Computed values

Task: estimate the r2SCAN+U+rVV10 result for Cl3FrTi [C2/m, no. 12].
Answer: elastic constant (C11) 35.4 GPa, elastic constant (C12) 12.4 GPa, elastic constant (C13) 7.8 GPa, elastic constant (C22) 35.7 GPa, elastic constant (C23) 7.9 GPa and elastic constant (C33) 51.7 GPa

Task: estimate the r2SCAN+rVV10 result for BiCaInSn [Pmmm, no. 47].
Answer: elastic constant (C11) 53.0 GPa, elastic constant (C12) 40.2 GPa, elastic constant (C13) 41.4 GPa, elastic constant (C22) 65.2 GPa, elastic constant (C23) 40.4 GPa and elastic constant (C33) 54.7 GPa